First-principles data

gaseous InMe(NHtBu)⁻, singlet, anion of: (tert-butylamido)(methyl)indium by ωB97X-D3(BJ) => Hirshfeld charge on the In atom -0.10 e, Hirshfeld charge on the methyl ligand -0.42 e, Hirshfeld charge on the tert-butylamido ligand -0.49 e
gaseous In(O2CH)2, name: bis(formato)indium by ωB97X-D3(BJ) => Hirshfeld charge on the In atom 0.62 e, Hirshfeld charge on each formato ligand -0.31 e, Hirshfeld spin population on the In atom 0.74, Hirshfeld spin population on each formato ligand 0.13
gaseous InMe2(nPr)⁻, doublet, anion of: dimethyl(propyl)indium by ωB97X-D3(BJ) => Hirshfeld charge on the In atom 0.10 e, Hirshfeld charge on each methyl ligand -0.36 e, Hirshfeld charge on the propyl ligand -0.38 e, Hirshfeld spin population on the In atom 0.74, Hirshfeld spin population on each methyl ligand 0.08, Hirshfeld spin population on the propyl ligand 0.09
gaseous InH2(OSiMe3)⁺, doublet, cation of: dihydrido(trimethylsiloxo)indium by ωB97X-D3(BJ) => Hirshfeld charge on the In atom 0.72 e, Hirshfeld charge on each lone H on the central In -0.08 e, Hirshfeld charge on the trimethylsiloxo ligand 0.45 e, Hirshfeld spin population on the In atom 0.00, Hirshfeld spin population on each lone H on the central In 0, Hirshfeld spin population on the trimethylsiloxo ligand 0.99
gaseous InH3(C2H4)⁺, doublet, rearranged, cation of: (ethylene)trihydridoindium by ωB97X-D3(BJ) => Hirshfeld charge on the In atom 0.79 e, Hirshfeld spin population on the In atom 0.18
gaseous InMe2(NEtMe)⁺, doublet, cation of: (ethylmethylamido)dimethylindium by ωB97X-D3(BJ) => Hirshfeld charge on the In atom 0.71 e, Hirshfeld charge on each methyl ligand -0.07 e, Hirshfeld charge on the ethylmethylamido ligand 0.42 e, Hirshfeld spin population on the In atom 0.01, Hirshfeld spin population on each methyl ligand 0.01, Hirshfeld spin population on the ethylmethylamido ligand 0.97
gaseous InMe2(iBu), name: isobutyldimethylindium by ωB97X-D3(BJ) => Hirshfeld charge on the In atom 0.57 e, Hirshfeld charge on each methyl ligand -0.21 e, Hirshfeld charge on the isobutyl ligand -0.16 e
gaseous InCl(NMe2)⁺, singlet, in loosely held pieces, cation of: chloro(dimethylamido)indium by ωB97X-D3(BJ) => Hirshfeld charge on the In atom 0.54 e, Hirshfeld charge on the Cl atom -0.35 e
gaseous InMeF2⁻, doublet, anion of: difluoro(methyl)indium by ωB97X-D3(BJ) => Hirshfeld charge on the In atom 0.24 e, Hirshfeld charge on the methyl ligand -0.29 e, Hirshfeld charge on each F atom -0.47 e, Hirshfeld spin population on the In atom 0.73, Hirshfeld spin population on the methyl ligand 0.18, Hirshfeld spin population on each F atom 0.05
gaseous InBr3(SMe2), name: tribromo(dimethyl sulfide)indium by ωB97X-D3(BJ) => Hirshfeld charge on the In atom 0.41 e, Hirshfeld charge on each Br atom -0.24 e, Hirshfeld charge on the dimethyl sulfide ligand 0.33 e
gaseous InH3(py)⁻, doublet, anion of: trihydrido(pyridine)indium by ωB97X-D3(BJ) => Hirshfeld charge on the In atom 0.24 e, Hirshfeld charge on each lone H on the central In -0.22 e, Hirshfeld charge on the pyridine ligand -0.59 e, Hirshfeld spin population on the In atom 0.01, Hirshfeld spin population on each lone H on the central In 0, Hirshfeld spin population on the pyridine ligand 0.98
gaseous In(vinyl), name: vinylindium by ωB97X-D3(BJ) => Hirshfeld charge on the In atom 0.30 e, Hirshfeld charge on the vinyl ligand -0.30 e